Computed values

Calculations on Ba₂CaS₃ (#71) with SCAN (remark: doubtful: it includes the strain energy of another functional's geometry) yield a formation energy of -2.39 eV per atom. Calculations on BaC₂F₂O₆Pb₂ (#166) with SevenNet-l3i5 (machine-learned potential) (remark: doubtful: it includes the strain energy of another functional's geometry) yield a formation energy of -1.98 eV per atom. Calculations on anatase (O₂Ti) with DFT (LDA) yield a formation energy of -3.40 eV per atom. When it is measured, the formation enthalpy is -939.7 kJ/mol (anatase, 298 K). Calculations on ordered W₀.₅Mo₀.₅Pt₂ (#123) with DFT-PBEsol yield a formation energy of -0.34 eV per atom. With DFT-PBEsol, we obtain for Ag₄CuIrNi (#8) a formation energy of 0.28 eV per atom. Calculations on As₃Ba₅ (#193) with DFT-PBEsol yield a formation energy of -1.01 eV per atom. With PET-OMat-S (machine-learned potential), we obtain for Cu₂MnS₄Si (#121) a formation energy of -0.53 eV per atom. With rMS-RPBEl, we obtain for ordered SrS₀.₂Se₀.₈ (#139) (remark: doubtful: it includes the strain energy of another functional's geometry) a formation energy of -2.08 eV per atom. With r²SCAN+D3(BJ), we obtain for TaTe₆Zr₂ (#12) a formation energy of -0.81 eV per atom. Calculations on SrAl2Te4 (P4/nbm) with DFT-HSE06 yield a formation energy of -1.01 eV per atom. With vdW-DF2, we obtain for Li2ZrF6 (P-31m) (remark: doubtful: it includes the strain energy of another functional's geometry) a formation energy of -3.75 eV per atom. With LAK, we obtain for Sr3PbSb2O (I4mm) (remark: doubtful: it includes the strain energy of another functional's geometry) a formation energy of -1.44 eV per atom. With DFT-PBEsol, we obtain for NbFeGe (Pnma) a formation energy of -0.45 eV per atom. Calculations on AgBi2F8 (C2/m) with DFT-r2SCAN yield a formation energy of -2.20 eV per atom. With MS-PBEl, we obtain for a free-standing 2D crystal of MoNbS₄ (#59) (1-layer slab) (remark: doubtful: it includes the strain energy of another functional's geometry) a formation energy of -0.90 eV per atom. With optPBE-vdW, we obtain for Zr2Sn2SSe7 (P3m1) a formation energy of -0.88 eV per atom. Calculations on YAlSi2 (P-3m1) with MACE-MPA-0 (machine-learned potential) yield a formation energy of -0.46 eV per atom. With r²SCAN+SOC, we obtain for Ga₂InTe₄ (#121) (remark: doubtful: it includes the strain energy of another functional's geometry) a formation energy of -0.32 eV per atom. With rev-vdW-DF2, we obtain for Nb₂RuSi₂ (#127) (remark: doubtful: it includes the strain energy of another functional's geometry) a formation energy of -0.55 eV per atom. With vdW-DF3-opt2, we obtain for Cs2KRhF6 (Fm-3m) (remark: doubtful: it includes the strain energy of another functional's geometry) a formation energy of -2.53 eV per atom. Calculations on Si₂TiZr₂ (#127) with DFT-r2SCAN yield a formation energy of -0.90 eV per atom. With DFT (LDA), we obtain for AgCu₅ (#123) (remark: doubtful: it includes the strain energy of another functional's geometry) a formation energy of 0.08 eV per atom. With AM05, we obtain for Al₅Cu₃ (#12) (remark: doubtful: it includes the strain energy of another functional's geometry) a formation energy of -0.11 eV per atom. With RPA@r²SCAN, we obtain for Ge₂O₈SiTi (#47) a formation energy of -2.43 eV per atom. Calculations on HfNb₂S₈Ta (#12) with rev-vdW-DF2 (remark: doubtful: it includes the strain energy of another functional's geometry) yield a formation energy of -1.39 eV per atom. With DFT-HSE06, we obtain for CMoTi (#160) (remark: doubtful: it includes the strain energy of another functional's geometry) a formation energy of -0.46 eV per atom. Calculations on Al₂AsGa₄P₄Sb (#65) with DFT (LDA) (remark: doubtful: it includes the strain energy of another functional's geometry) yield a formation energy of -0.06 eV per atom. With DFT-PBEsol, we obtain for ordered V₂In₀.₅Ga₀.₅C (#187) a formation energy of -0.51 eV per atom. With r²SCAN+SOC, we obtain for AgCa₂ (#139) (remark: doubtful: it includes the strain energy of another functional's geometry) a formation energy of -0.20 eV per atom. With DFT-r2SCAN, we obtain for AlCo₂Ta₂ (#127) a formation energy of -0.24 eV per atom. Calculations on Nb5Pd4Au (P4/mmm) with DFT-r2SCAN yield a formation energy of -0.27 eV per atom. With OFR2, we obtain for In₂MgO₆Sn (#146) a formation energy of -1.94 eV per atom.